First-principles data

Formula	Space group	Theory	Result
FrLiMnSe2	I-4m2	r2SCAN+rVV10	mean Bader basin volume V_Bader of Fr 40.3 Å3; mean Bader basin volume V_Bader of Li 3.5 Å3; mean Bader basin volume V_Bader of Mn 15.1 Å3; mean Bader basin volume V_Bader of Se 38.1 Å3
tetragonal Ge3 Ir1 Ni12	P4/mmm, #123	r2SCAN meta-GGA	density of states at the Fermi level with spin-orbit coupling 0.85 per eV per atom
triclinic Mn2 Se4 W1	P1, #1	r2SCAN meta-GGA	mean Bader charge on manganese atoms 0.96 e; mean Bader charge on tungsten atoms 0.94 e; mean Bader charge on selenium atoms -0.71 e
PdPt4Ag4	I4/mmm	r2SCAN meta-GGA	L* value 82; a* value 1; yellowness (b*) 4; chroma (C*_ab) 4